- Pd8Fe2As (space group C2/m, no. 12): r2SCAN distance between the nearest iron and palladium atoms 2.47 angstrom, distance between the nearest palladium and arsenic atoms 2.50 angstrom, smallest palladium–palladium separation d_min 2.64 angstrom
- PrTlP2Se6 (space group P21/c, no. 14): r2SCAN+rVV10 distance between the nearest phosphorus and selenium atoms 2.16 angstrom, distance between the nearest praseodymium and selenium atoms 3.07 angstrom, distance between the nearest thallium and selenium atoms 3.27 angstrom
- Sc6As2PTe3 (space group C2/m, no. 12): r2SCAN distance between the nearest scandium and phosphorus atoms 2.60 angstrom, distance between the nearest scandium and arsenic atoms 2.70 angstrom, distance between the nearest scandium and tellurium atoms 2.96 angstrom
- Ba6UO8 (space group Fm-3m): r2SCAN+U distance between the nearest uranium and oxygen atoms 2.18 angstrom, distance between the nearest barium and oxygen atoms 2.74 angstrom
- AuFrS (space group Cmcm, no. 63): r2SCAN+rVV10 distance between the nearest gold and sulfur atoms 2.32 angstrom, distance between the nearest francium and sulfur atoms 3.58 angstrom
- InZn3Sr2 (space group Fmmm, no. 69): r2SCAN smallest zinc–zinc separation d_min 2.60 angstrom, distance between the nearest zinc and indium atoms 2.72 angstrom, distance between the nearest strontium and zinc atoms 3.33 angstrom, distance between the nearest strontium and indium atoms 3.44 angstrom
- NiSrGe2 (space group R-3m, no. 166): r2SCAN distance between the nearest nickel and germanium atoms 2.44 angstrom, distance between the nearest strontium and germanium atoms 3.16 angstrom
- RbH3Se (space group Pmc21, no. 26): r2SCAN+rVV10 smallest hydrogen–hydrogen separation d_min 0.75 angstrom, distance between the nearest hydrogen and selenium atoms 1.48 angstrom, distance between the nearest rubidium and hydrogen atoms 3.10 angstrom
- Cd2GeI6 (space group R-3m): r2SCAN+rVV10 distance between the nearest cadmium and iodine atoms 2.99 angstrom, distance between the nearest germanium and iodine atoms 3.00 angstrom
- NiCo2Sc6 (space group Immm, no. 71): r2SCAN smallest cobalt–cobalt separation d_min 2.13 angstrom, distance between the nearest scandium and cobalt atoms 2.51 angstrom, distance between the nearest scandium and nickel atoms 2.73 angstrom
- Cu3CeCs2F12 (space group R-3m, no. 166): r2SCAN+U distance between the nearest copper and fluorine atoms 1.90 angstrom, distance between the nearest cerium and fluorine atoms 2.17 angstrom, distance between the nearest cesium and fluorine atoms 3.24 angstrom
- C12H28N2O4Pd (space group P-1, no. 2): r2SCAN+rVV10 distance between the nearest nitrogen and hydrogen atoms 1.03 angstrom, distance between the nearest hydrogen and carbon atoms 1.09 angstrom, distance between the nearest carbon and oxygen atoms 1.24 angstrom, distance between the nearest palladium and oxygen atoms 2.02 angstrom
- Ga2TiSc (space group P4/mmm, no. 123): r2SCAN smallest gallium–gallium separation d_min 2.89 angstrom, distance between the nearest scandium and titanium atoms 2.89 angstrom
- Cr9Mn3S16 (space group R3m, no. 160): r2SCAN distance between the nearest chromium and sulfur atoms 2.33 angstrom, distance between the nearest manganese and sulfur atoms 2.36 angstrom
- ScNa2SbSe4 (space group P2/m, no. 10): r2SCAN+rVV10 distance between the nearest scandium and selenium atoms 2.73 angstrom, distance between the nearest antimony and selenium atoms 2.84 angstrom, distance between the nearest sodium and selenium atoms 2.94 angstrom
- Y3MgPd8 (space group R3m): r2SCAN smallest palladium–palladium separation d_min 2.67 angstrom, distance between the nearest magnesium and palladium atoms 3.03 angstrom, distance between the nearest yttrium and palladium atoms 3.03 angstrom
- RuTcTi2 (space group Fm-3m, no. 225): r2SCAN distance between the nearest titanium and ruthenium atoms 2.66 angstrom, distance between the nearest titanium and technetium atoms 2.66 angstrom
- AlTi3N (space group Cmcm, no. 63): r2SCAN distance between the nearest titanium and nitrogen atoms 2.06 angstrom, distance between the nearest titanium and aluminum atoms 2.73 angstrom
- BaGdAgSe3 (space group Cmcm): r2SCAN+rVV10 distance between the nearest silver and selenium atoms 2.61 angstrom, distance between the nearest gadolinium and selenium atoms 2.91 angstrom, distance between the nearest barium and selenium atoms 3.22 angstrom
- In8Pd3Ba3 (space group Immm, no. 71): r2SCAN distance between the nearest palladium and indium atoms 2.73 angstrom, distance between the nearest barium and palladium atoms 3.29 angstrom, distance between the nearest barium and indium atoms 3.52 angstrom
- Au4Ba3 (space group Cmcm, no. 63): r2SCAN smallest gold–gold separation d_min 3.05 angstrom, distance between the nearest barium and gold atoms 3.30 angstrom
- AlPdZr (space group P-62c, no. 190): r2SCAN distance between the nearest palladium and aluminum atoms 2.56 angstrom, distance between the nearest zirconium and palladium atoms 2.78 angstrom
- Hf3Rh4Si4 (space group Immm): r2SCAN distance between the nearest rhodium and silicon atoms 2.35 angstrom, distance between the nearest hafnium and silicon atoms 2.80 angstrom
- Ni4Zr2ScGe2Si2 (space group Immm, no. 71): r2SCAN distance between the nearest nickel and silicon atoms 2.35 angstrom, distance between the nearest nickel and germanium atoms 2.43 angstrom, distance between the nearest scandium and germanium atoms 2.72 angstrom, distance between the nearest zirconium and nickel atoms 2.76 angstrom
- GaCaSbO5 (space group C2/c, no. 15): r2SCAN distance between the nearest gallium and oxygen atoms 1.83 angstrom, distance between the nearest antimony and oxygen atoms 1.96 angstrom, distance between the nearest calcium and oxygen atoms 2.32 angstrom
- Cu8Rb3S6 (space group C2/m, no. 12): r2SCAN distance between the nearest copper and sulfur atoms 2.20 angstrom, distance between the nearest rubidium and sulfur atoms 3.30 angstrom
- ZrCaK2Se4 (space group P2/m, no. 10): r2SCAN+rVV10 distance between the nearest zirconium and selenium atoms 2.69 angstrom, distance between the nearest calcium and selenium atoms 2.91 angstrom, distance between the nearest potassium and selenium atoms 3.17 angstrom
- Pb4CdRb3 (space group Pmmn, no. 59): r2SCAN distance between the nearest cadmium and lead atoms 3.01 angstrom, distance between the nearest rubidium and cadmium atoms 3.62 angstrom
- Ni7Ca2P4 (space group Pmn21, no. 31): r2SCAN distance between the nearest nickel and phosphorus atoms 2.13 angstrom, distance between the nearest calcium and phosphorus atoms 2.82 angstrom
- Ru3ZrSc2 (space group P4/mmm, no. 123): r2SCAN distance between the nearest scandium and ruthenium atoms 2.77 angstrom, distance between the nearest zirconium and ruthenium atoms 2.77 angstrom
- C15H14Br2O4 (space group P-1): r2SCAN+rVV10 distance between the nearest carbon and hydrogen atoms 1.08 angstrom, distance between the nearest carbon and oxygen atoms 1.21 angstrom, smallest carbon–carbon separation d_min 1.35 angstrom, distance between the nearest carbon and bromine atoms 1.88 angstrom
- TaO2Br (space group Cmcm, no. 63): r2SCAN+rVV10 distance between the nearest tantalum and oxygen atoms 1.92 angstrom, distance between the nearest tantalum and bromine atoms 2.76 angstrom